Calculations on interstitial B (B_i) diffusion in cobalt aluminide (space group Pm-3m) (B surrounded by 4 Co and 2 Al at the rate-determining saddle point for three-dimensional diffusion) with r2SCAN (remark: run without spin, though r2SCAN would give the crystal moments) yield a minimum B-Co distance of 1.82 Å, a minimum B-Al distance of 1.94 Å, a separation of the boron atom from the closest ideal B-neighboring aluminum lattice site of 1.49 Å and a boron hopping distance of 1.41 Å.

Calculations on interstitial B (B_i) diffusion in cobalt (space group P63/mmc) (ferromagnetic phase, highest saddle-point configuration of the 3D diffusion pathway, 3 Co in the first shell of B) with RPBE yield a minimum B-Co distance of 1.82 Å, a separation of the boron atom from the closest ideal B-neighboring cobalt lattice site of 1.45 Å and a boron hopping distance of 2.03 Å.